Calculations on B5P2AsSb2 (P1) (P1-type order, 44% pairs of dissimilar atoms) with LDA (remark: doubtful: it includes the strain energy of another functional's geometry) yield a formation energy per atom of 0.01 eV/atom.